Computed values

compound	system	method	remark	upper limit of log10 k∞ (k∞ in s⁻¹) at 200 °C	upper limit of log10 k∞ (k∞ in s⁻¹) at 300 °C	upper limit of log10 k∞ (k∞ in s⁻¹) at 400 °C
the gas-phase reaction MnI(CO)5 → MnI(CO)4 + CO	-	a collision-limit estimate on ωB97M(2)//PBE0-D3(BJ)	not checked against measurements	2.3	5.2	7.2
gas-phase reaction ReEt(CO)5 → ReEt(CO)4 + CO	-	a collision-limit estimate on PBE0-D3(BJ)	not checked against measurements	3.0	5.5	7.3
gas-phase reaction ZrCl3(NEt2) → ZrCl2(NEt2) + Cl	-	a collision-limit estimate on ωB97M(2)//PBE0-D3(BJ)	not checked against measurements	-36.7	-27.3	-20.7
the gas-phase reaction CoCp(chd) → CoCp + chd	chd: 1,3-cyclohexadiene	a collision-limit estimate on PBE0-D3(BJ)	not checked against measurements	-5.7	-1.2	1.9
the gas-phase reaction GaH2(OtBu) → GaH(OtBu) + H	-	a collision-limit estimate on CCSD(T)//PBE0-D3(BJ)	not checked against measurements	-20.2	-13.7	-9.2
gas-phase reaction Ir(Me-amd)(C2H4)2 → Ir(Me-amd)(C2H4) + C2H4	Me-amd: N,N'-dimethylacetamidinato	a collision-limit estimate on CCSD(T)//PBE0-D3(BJ)	not checked against measurements	-4.3	-0.3	2.5
the gas-phase reaction TaCl2(OiPr)3 → TaCl2(OiPr)2 + OiPr	-	a collision-limit estimate on r2SCAN-D4//PBE0-D3(BJ)	not checked against measurements	-25.3	-17.3	-11.6
gas-phase reaction ZnCpMe → ZnCp + Me	-	a collision-limit estimate on ωB97M(2)//PBE0-D3(BJ)	not checked against measurements	-15.5	-9.5	-5.4
gas-phase reaction Rh(EtCp)(C2H4)2 → Rh(C2H4)2 + EtCp	-	a collision-limit estimate on ωB97M-V//PBE0-D3(BJ)	not checked against measurements; unsure, as CCSD(T) disagrees	-15.1	-8.8	-4.5
gas-phase reaction Ir(hfac)(C2H4)2 → Ir(C2H4)2 + hfac	hfac: hexafluoroacetylacetonato	a collision-limit estimate on PBE0-D3(BJ)	not checked against measurements	-21.2	-13.7	-8.4
gas-phase reaction Ru(mmp)3 → Ru(mmp)2 + mmp	mmp: 1-methoxy-2-methyl-2-propoxo	a collision-limit estimate on PBE0-D3(BJ)	not checked against measurements	-7.6	-2.5	1.1
gas-phase reaction SnBr3 → SnBr2 + Br	-	a collision-limit estimate on PBE0-D3(BJ)	not checked against measurements	-0.3	2.7	4.7